Simulation summary

La diffusion via vacancies in trigonal Ta2C (tantalum carbide) [P-3m1] (substitutional on the Ta site, paired with V_Ta) was studied in r²SCAN, where its magnetic moment of La (in the lowest state) equals 0 μB, its relaxation volume (in the lowest state) equals 4.9 Å³, its shortest La-Ta distance (in the lowest state) equals 2.85 Å and its shortest La-C distance (in the lowest state) equals 2.90 Å.
La migration by the vacancy mechanism in CuAl2 [I4/mcm] (on Al's site, paired with a vacancy of Al) was studied in r²SCAN, where its magnetic moment of La (in the lowest state) equals 0 μB, its relaxation volume (in the lowest state) equals 8.6 Å³, its shortest La-Al distance (in the lowest state) equals 2.98 Å and its shortest La-Cu distance (in the lowest state) equals 3.21 Å.